Simulation summary

[r2SCAN] alumina (Al₂O₃) (R3̄c, no. 167), cleavage fracture on (101̄4) planes, corundum-type structure, a cut that shares one atomic plane's atoms between the two sides, with O outermost on both sides: elastic stiffness C′_33 (x′_3 along the plane normal) = 486 GPa